First-principles data

DFT-r2SCAN predicts that Sc3FeGa3 (space group C2/m, no. 12) has a nearest neighbours (Fe–Ga) of 2.40 Å, a nearest neighbours (Ga–Ga) of 2.53 Å and a nearest neighbours (Sc–Ga) of 2.81 Å.